At the PBEsol level, hexagonal BaZn₂Al₃ (P6/mmm) shows a C33 of 116.2 GPa, a C44 of 45.94 GPa, a ħω_p (directional average) of 5.945 eV, a Drude ħω_p (ab-plane component) of 5.824 eV, a free-carrier plasma energy in the c direction of 6.181 eV and a directionally averaged resistivity–mean free path product of 11.97 10⁻¹⁶ Ω m².